At the RPBE ΔSCF on r2SCAN+rVV10 geometries level, an O atom (bonded to C and Si) of intact adsorbed Si(OEt)4 on bare (110)-oriented molybdenum surface (surface coverage 0.89 nm⁻²) (remark: its lab check passed, but had no case like this; partly dissociated, with a bond stretched by over 18%; the hole is probably overscreened in this small cell) shows an O 1s binding energy (referenced to the Fermi level, calibrated to one measured line) of 532.15 eV.
At the r2SCAN + transition-state theory level, H_i in a-In-Ga-Zn-O (In:Ga:Zn = 5:1:6) (independent structural model 5 with 162 atoms) (remark: a learned potential made the glass; the activation energy is too high, to judge by measurements) shows an effective activation energy of defect diffusion, charge state +1, 100 to 400 °C of 1.07 eV and a log₁₀(D₀ / cm² s⁻¹) for charge state +1, 100–400 °C of -1.5.
At the optB88-vdW//rev-vdW-DF2 level, the decomposition of adsorbed IrO(Me-amd) to adsorbed Ir(Me-amd) and adsorbed O on iridium (111) (Me-amd: N,N'-dimethylacetamidinate) (remark: this method puts whole depositions too far uphill) shows a reaction energy with each species adsorbed separately of 0.26 eV.
At the ωB97M-V//ωB97X-D3(BJ) level, the gas-phase dissociative ionization e⁻ + TeCl(OiPr) → TeCl + OiPr⁺ (rearranged) + 2 e⁻ (remark: not checked against measurements) shows a thermochemical threshold E_th(0 K) of 7.81 eV.
According to a collision-limit estimate on ωB97M(2)//PBE0-D3(BJ), the gas-phase reaction [La(tBu)3]2 → 2 La(tBu)3 (remark: not checked against measurements) has an upper bound on log10(k∞/s⁻¹) at 200 °C of 1.0, an upper bound on log10(k∞/s⁻¹) at 300 °C of 4.7 and an upper bound on log10(k∞/s⁻¹) at 400 °C of 7.3.
According to r2SCAN+rVV10, Si-substituted Pca2₁ Hf0.5Zr0.5O2, 6.25% of cation sites ((001) epitaxial film, -3% biaxial strain, alloy modeled by one Hf15Zr15Si2O64 SQS) has a mass density of 8.266 g cm⁻³ and an effective polar phonon frequency of 328 cm-1.
According to DFT (LDA), rutile-type TiO2 ((100) film clamped to the lattice of RhO2, space group Pnn2, the ideal rutile cell's axes, single domain at 0 K and fixed strain) (remark: the same calculation in r2SCAN+rVV10 missed its lab check; the cell is polar, so this may be a frozen ferroelectric's response; undoped rutile TiO2 comes out much too soft) has a mean static relative permittivity of 122, a static k value in the film thickness direction of 138, a static dielectric constant ε_0 in the a direction of 138, a static ε_r along b of 115 and a static relative permittivity along the c axis of 114.
At the DFT-r2SCAN level, Ta on Ru's site in amorphous Ru50Ta50 (mean over sites) (remark: a learned potential made the glass) shows a Bader partial charge of tantalum of 0.74 e, a volume assigned to tantalum by Bader partitioning of the charge density of 14.7 Å3, a m_Ta of 0.0 Bohr magnetons and a minimum interatomic distance to Ta of 2.52 Å.
According to r2SCAN+rVV10, C2H6 adsorbed on the bare (111) facet of Pt (non-dissociative adsorption, θ = 0.94 nm⁻²) (remark: this method missed its lab check) has a binding energy to the surface (negative if bound) of -0.38 eV.
At the r2SCAN+rVV10 level, a vacuum-separated ZrO2 (010) slab containing 6 cation planes and constructed from the non-centrosymmetric orthorhombic structure (space group Pca2_1) (polarization along c, H2O adsorbed on both sides, 2 per side per 27 Å² surface cell) (remark: not checked against measurements) shows a film-center polar displacement along the bulk polar direction divided by the bulk polar displacement of 109 %, a magnitude of the in-plane relative cation–anion displacement in the middle of the slab of 0.316 Å and a size of the out-of-plane polar shift between the cation and anion sublattices in the middle of the film of 0.000 Å.
At the DFT-PBEsol level, a free-standing wire, 0.43 nm across and running along [10-10], of Co [P6_3/mmc, no. 194] (6 atoms in one repeat length) shows a broken-bond fraction of the ideal bulk-truncated structure (bulk bonds ≤ 2.92 Å) of 53 % and a share of atoms with fewer nearest neighbours than in the bulk (ideal cut) of 100 %.
At the transition-state theory on r2SCAN+rVV10 level, the etch step (*Ge)2(*GeH)Si(OH) + HCl(g) → (*Ge)2(*GeH)SiCl + H2O(g) (HCl replacing OH) on Si0.5Ge0.5(100), with OH on each dimer's Si and H on its Ge, on alternate sides of the row (at the Si that starts bonded to O at 1.66, Ge at 2.39, Ge at 2.39 and Ge at 2.46 Å, whose 1.66 Å bond breaks, 1.22 nm² cell) (remark: this method missed its lab check on barriers; one random arrangement of the alloy) shows a base-10 logarithm of the reaction rate in s⁻¹ per unoccupied site, starting from the gaseous reactant at 1 Torr and 25 °C of -5.2, a base-10 logarithm of the reaction rate in s⁻¹ per unoccupied site, starting from the gaseous reactant at 1 Torr and 250 °C of -1.9, a base-10 logarithm of the reaction rate in s⁻¹ per unoccupied site, starting from the gaseous reactant at 1 Torr and 600 °C of -0.2, a log10 of the rate constant in s⁻¹ for reaction from the adsorbed state at 25 °C of -2.3, a log10 of the rate constant in s⁻¹ for reaction from the adsorbed state at 250 °C of 4.0 and a log10 of the rate constant in s⁻¹ for reaction from the adsorbed state at 600 °C of 7.3.
At the r2SCAN-D4//ωB97X-D3(BJ) level, the gas-phase dissociation CoCp(CO)(NH3) → Co(CO)(NH3) + Cp (remark: not checked against measurements; the double hybrid and the other functionals disagree; a ground state's spin is unsure) shows a BDE at 0 K of 2.71 eV.
At the DFT-r2SCAN level, an In atom (bonded to 5 O and 1 H; to 5 O without the defect; 2.10 Å from the defect) at an O vacancy holding two H (charge 0; as two H on metals; the missing O was bonded to 3 In and 1 Zn; nearest metals In at 2.1 Å, In at 2.1 Å, In at 2.1 Å, In at 3.3 Å and In at 3.8 Å) in amorphous In-Ga-Zn-O (In:Ga:Zn = 4:1:1) (remark: such values missed their lab check, which had only other elements; a learned potential made the glass; includes a lasting rearrangement of the glass) shows a ¹¹⁵In nuclear quadrupole coupling constant (C_Q) of -119 MHz and a quadrupolar asymmetry parameter η_Q of 0.33.
According to transition-state theory on r2SCAN+rVV10, (dimethylamino)trimethylsilane adsorbed on α-cristobalite SiO2(101) with 4.9 single silanols per nm² (1.63 nm² cell, gas at 10 Pa) (remark: not checked against measurements) has a log10 of the equilibrium site occupancy (fraction of sites) by the intact molecule at 250 °C, neglecting reactions of -4.8.
At the PBEsol on r2SCAN geometries level, Ir on Nb's site in amorphous NbN (mean over sites) (remark: not checked against measurements; a learned potential made the glass; some hops end in hardly any well; some hops don't start from their lowest state; sites were chosen for an easy hop of the host's atom) shows a migration barrier into a neighboring Nb vacancy of 1.09 eV.